Formula, Symmetry, Case, Theory, Result
ScPSe4, "C2/m, #12", at 600 K, r²SCAN+rVV10, median speed (heat carriers along the best direction) 1.3 km/s; median lifetime (heat carriers along the best direction) 4.1 ps
Ba3GaN3, "P6_3/m, #176", at 600 K, DFT (r2SCAN), cubic forces at classical thermal displacements percent of harmonic 29; four phonon percent of heat carrying phonons scattering 16; tunnelling percent of conductivity 22
Zr2Ru3Sb2, "R3m, #160", -, DFT (r2SCAN), mean phonon frequency (Zr) 185 cm-1; mean phonon frequency (Ru) 175 cm-1; mean phonon frequency (Sb) 153 cm-1
CsAuF4 (cesium tetrafluoroaurate), "Immm, #71", p-type transport, r²SCAN+SOC, Seebeck coefficient at 900 K (doping 1e+18 per cm³) 778 μV/K; Seebeck coefficient at 900 K (doping 1e+19 per cm³) 580 μV/K; Seebeck coefficient at 900 K (doping 1e+20 per cm³) 381 μV/K; Seebeck coefficient at 900 K (doping 1e+21 per cm³) 180 μV/K